Calculated properties

Task: estimate the HSE06 result for a defect pair of Zn substituting for Ga and Zn substituting for Ga in beta-gallium oxide (charge -1, spin 1/2, on the Ga site with 4 O at a mean 1.84 Å and the Ga site with 4 O at a mean 1.84 Å, about Cs symmetry, nucleus: Ga with 4 O at 1.83 to 1.87 Å, 3.55 Å from the atom with the most spin, mean of 2 alike) (remark: the isotropic part lacks core polarization).
Answer: principal value of A(⁶⁹Ga) closest to zero -2.37 MHz, ⁶⁹Ga principal hyperfine coupling constant (second largest in magnitude) -3.72 MHz and ⁶⁹Ga A-tensor eigenvalue of largest magnitude -3.75 MHz